Task: estimate the PBE result for Cs2Ag2TiTe4 (P42/nnm).
Answer: enthalpy of formation -0.75 eV/atom

Task: estimate the r2SCAN+rVV10 fit to orders, Monte Carlo result for KCoO$_{2}$ (No. 122) (transition: Néel).
Answer: Néel temperature from energy mapping 831 K

Task: estimate the PBEsol+DMFT at 600 K, paramagnetic result for TiMoCl6 (P312) (double counting: following, kelvin: 600).
Answer: E$_{g}$ (DMFT, paramagnetic) 0.8 eV, maximum persistent local moment μ$_{loc}$ (one Cartesian component, paramagnetic DMFT) 2.8 μB and largest equal-time local moment ⟨m_z²⟩^(1/2) from dynamical mean-field theory (DMFT) 3.00 μB

Task: estimate the r2SCAN+rVV10 result for Sr$_{3}$Re$_{2}$O$_{7}$ (No. 139).
Answer: net magnetization 0.00 μB/atom